First-principles data

| compound | space group | functional | formation energy [eV/atom] | measured |
|---|---|---|---|---|
| Fe14ZnGa | Cmmm | r2SCAN | 0.0 | - |
| Pu2 S6 Tl3 V1 | No. 12 | r2SCAN | -1.3 | - |
| Al3 Ru1 | No. 63 | r2SCAN | -0.5 | - |
| Sn1 Ti1 V2 | No. 131 | r2SCAN | -0.2 | - |
| Br12 Ca5 Sr1 | No. 12 | r²SCAN+rVV10 | -2.3 | - |
| Sr3Zn2Si4 | C2/m | r2SCAN | -0.5 | - |
| Co2 N1 Sb1 Sr1 | No. 63 | r2SCAN | -0.4 | - |
| HfOSe | P213 | r2SCAN | -2.6 | - |
| MgTi4SnC2 | P-6m2 | r2SCAN | -0.7 | - |
| Ag2 Cs3 F9 La1 | No. 164 | r2SCAN | -2.8 | - |
| La1 O11 Ta3 Zr1 | No. 5 | r2SCAN | -3.4 | - |
| Si2 Ti1 V2 | No. 127 | r2SCAN | -0.6 | - |
| ScMn3C2 | Amm2 | r2SCAN | -0.2 | - |
| Co1 Ir2 Se6 | No. 58 | r2SCAN | -0.3 | - |
| Ce2 Li1 Ni1 S5 | No. 36 | r2SCAN | -1.7 | - |
| In2 Ir1 Pt2 Sn1 Y3 | No. 38 | r2SCAN | -1.1 | - |
| V4InC2P | P-6m2 | r2SCAN | -0.6 | - |
| Ga1 Li1 S1 Se1 | No. 9 | r2SCAN | -1.1 | - |
| Se5 Y6 | No. 12 | r²SCAN+rVV10 | -1.8 | - |
| KLiIrCl6 | P-31c | r²SCAN+rVV10 | -1.4 | - |
| F5 Nb1 O2 | No. 44 | r²SCAN+rVV10 | -2.5 | - |
| F4 Pu2 Te1 | No. 166 | r²SCAN+U | -3.6 | - |
| Ir4 Sr1 Y1 | No. 216 | r2SCAN | -0.6 | - |
| LBO (LiB3O5) | - | r2SCAN | -2.6 | formation enthalpy -2335.9 kJ/mol (orthorhombic, 298 K) |